Simulation summary

At the rSCAN level, Vac_Li^0 in LiNaO (P6_3/mmc, #194) (24-site supercell) (remark: doubtful: the moment doesn't fit the electron count, so bands are partly filled on this k-mesh) shows a net μ_spin per cell of 0.895 Bohr magnetons and a highest spin moment of any atom of 0.260 Bohr magnetons.

According to DFT (PBEsol), Hf_V in a sheet of vanadium disulfide (VS2) (1-in-12 replacement) (remark: doubtful) has a net μ_spin per cell of 4.595 Bohr magnetons.

According to DFT (PBEsol), N_O in copper indium oxide (CuInO2) (P6_3/mmc, #194) (6.25% N substitution) (remark: doubtful) has a net μ_spin per cell of 0.999 Bohr magnetons.

At the DFT (PBE) level, Vac_Fe^0 in FeKSe2 (C2/c, #15) (32-site supercell) shows a net μ_spin per cell of 2 Bohr magnetons and a highest spin moment of any atom of 3.011 Bohr magnetons.

At the DFT (PBEsol) level, Vac_Zn^0 in SnZn4SiO8 (I-4, #82) (28-site supercell) shows a net μ_spin per cell of 2 Bohr magnetons and a highest spin moment of any atom of 0.256 Bohr magnetons.

At the DFT-LDA level, Bi_Ge (site 2 of 2) in GeSi2N4 (Pm, #6) (12.5% Bi substitution) shows a net μ_spin per cell of 1 Bohr magnetons and a highest spin moment of any atom of 0.170 Bohr magnetons.

According to r2SCAN meta-GGA, a neutral F vacancy (1-fold site) in Rb4GaVF12 (P-3m1) (36-atom cell) (remark: doubtful: the moment doesn't fit the electron count, so bands are partly filled on this k-mesh) has a net μ_spin per cell of 0.752 Bohr magnetons and a highest spin moment of any atom of 0.646 Bohr magnetons.

According to r2SCAN meta-GGA, a neutral Ge vacancy (site 2 of 2) in Ge3N4 (P31c) (28-atom cell) has a net μ_spin per cell of 4 Bohr magnetons.

At the PBE+rVV10L level, Zn_Ga (site 3 of 4) in Ga4Se3S (P3m1, #156) (-2.4% (0001) epitaxial strain, dopant fraction 1/16) (remark: doubtful) shows a net μ_spin per cell of 0.004 Bohr magnetons and a highest spin moment of any atom of 0.000 Bohr magnetons.

According to r2SCAN meta-GGA, a neutral Hg vacancy in BaHgO2 (R-3m) (28-atom cell) has a net μ_spin per cell of 2 Bohr magnetons and a highest spin moment of any atom of 0.868 Bohr magnetons.

According to r2SCAN meta-GGA, N substituting for O (next to 2 Al and 2 In) in InAlO3 (R32) (1 in 24) has a net μ_spin per cell of 0.999 Bohr magnetons and a highest spin moment of any atom of 0.538 Bohr magnetons.

According to DFT (PBEsol), Cd_Al (site 3 of 3) in AlInN2 (Cm, #8) (16.7% Cd substitution) (remark: doubtful: the moment doesn't fit the electron count, so bands are partly filled on this k-mesh) has a net μ_spin per cell of 0.707 Bohr magnetons and a highest spin moment of any atom of 0.119 Bohr magnetons.

According to WC, Vac_Sn^0 (site 2 of 2) in Sn3SiO8 (Immm, #71) (36-site supercell) has a net μ_spin per cell of 3.936 Bohr magnetons and a highest spin moment of any atom of 0.668 Bohr magnetons.

At the DFT (PBEsol) level, Hg_B in cristobalite-type boron phosphate (I-4, #82) (1-in-8 replacement) shows a net μ_spin per cell of 1 Bohr magnetons and a highest spin moment of any atom of 0.193 Bohr magnetons.

According to DFT (PBEsol), Vac_Sn^0 (site 2 of 2) in Sn4Ge2HfSiO16 (Fmmm, #69) (24-site supercell) has a net μ_spin per cell of 3.994 Bohr magnetons and a highest spin moment of any atom of 0.475 Bohr magnetons.

At the DFT (PBE) level, a neutral W vacancy (site 2 of 2) in W3MoSe8 (P-6m2) (36-atom cell) (remark: doubtful) shows a net μ_spin per cell of 0.455 Bohr magnetons and a highest spin moment of any atom of 0.073 Bohr magnetons.

According to DFT-LDA, Vac_Sc^0 (site 1 of 2) in AlSc4N5 (C2/m, #12) (30-site supercell) (remark: doubtful) has a net μ_spin per cell of 0.036 Bohr magnetons and a highest spin moment of any atom of 0.008 Bohr magnetons.

At the PBE+D3(BJ) level, a neutral Si vacancy (site 1 of 5) in SnSi5C6 (P3m1) (36-atom cell) (remark: doubtful: the moment doesn't fit the electron count, so bands are partly filled on this k-mesh) shows a net μ_spin per cell of 1.648 Bohr magnetons and a highest spin moment of any atom of 0.302 Bohr magnetons.

According to r2SCAN meta-GGA, Vac_Sb^0 (site 3 of 5) in AlGa4Sb5 (Cm, #8) (30-site supercell) (remark: doubtful) has a net μ_spin per cell of 0.333 Bohr magnetons and a highest spin moment of any atom of 0.036 Bohr magnetons.

At the PBEsol+D3 level, Sb substituting for Te (site 1 of 2) in Cd3SSeTe (P1) (1 in 4) (remark: doubtful: the moment doesn't fit the electron count, so bands are partly filled on this k-mesh) shows a net μ_spin per cell of 0.666 Bohr magnetons and a highest spin moment of any atom of 0.283 Bohr magnetons.

According to DFT (PBEsol), In_Ge (site 2 of 2) in GeSi2 (P3m1, #156) (1-in-8 replacement) (remark: doubtful) has a net μ_spin per cell of 0.001 Bohr magnetons and a highest spin moment of any atom of 0.000 Bohr magnetons.

According to DFT (PBE), Zn_Li in NiLi6Cl8 (Fm-3m, #225) (16.7% Zn substitution) has a net μ_spin per cell of 1 Bohr magnetons and a highest spin moment of any atom of 0.867 Bohr magnetons.

At the DFT-LDA level, Te substituting for P in Na3AlP2 (Ibam) (6.25% Te) (remark: doubtful) shows a net μ_spin per cell of 0.348 Bohr magnetons and a highest spin moment of any atom of 0.027 Bohr magnetons.

At the DFT (PBE) level, Mn_Hg (next to 1 Se and 3 Te) in Hg2SeTe (P3m1, #156) (1-in-18 replacement) (remark: doubtful: the moment doesn't fit the electron count, so bands are partly filled on this k-mesh) shows a net μ_spin per cell of 4.752 Bohr magnetons and a highest spin moment of any atom of 4.092 Bohr magnetons.